{"compound": "Si2GeN4", "space_group": "P21/m", "system": "-1.2% biaxial strain in the (100) plane", "method": "PBEsol", "remark": "doubtful", "electron effective mass [electron masses]": 0.57}
{"compound": "hexagonal CdS", "system": "biaxially strained by -1.2% in the (11-20) plane", "method": "LDA", "electron effective mass [electron masses]": 0.11, "experiment": "unstrained CdS (wurtzite, P63mc): electron mass = 0.205 m_e (single crystal, exciton magneto-absorption)"}
{"compound": "orthorhombic Al3AsP2", "space_group": "No. 44", "method": "PBE", "remark": "doubtful", "electron effective mass [electron masses]": 0.32}
{"compound": "monoclinic Sc6Se2Te7", "space_group": "No. 12", "method": "r2SCAN+D3(BJ)", "remark": "doubtful", "electron effective mass [electron masses]": 0.54}